Simulation summary

RPBE//rev-vdW-DF2 run on net reaction Mo(C₆H₆)₂ → Mo + 2 C₆H₆ (solid Mo, gas-phase Mo(C₆H₆)₂ and C₆H₆) (remark: this method missed its lab check, putting depositions too far uphill) finished: ΔE_elec of reaction = -1.85 eV, reaction free energy ΔG(T = 200 °C, p_i = 1 bar for each gas) = -2.63 eV, reaction free energy ΔG(T = 300 °C, p_i = 1 bar for each gas) = -2.79 eV, reaction free energy ΔG(T = 400 °C, p_i = 1 bar for each gas) = -2.95 eV